DFT results

compound & space group & method & CIE L* & CIELAB a* (+ red, − green) & colour coordinate b* & CIELAB chroma C* \\
\hline
rhombohedral Sr$_3$Mg$_7$Ag$_2$ & No. 166 & DFT (r2SCAN) & 87 & 4 & 5 & 7 \\
tetragonal Hf$_4$ZnP & No. 97 & DFT (r2SCAN) & 72 & 2 & -1 & 2 \\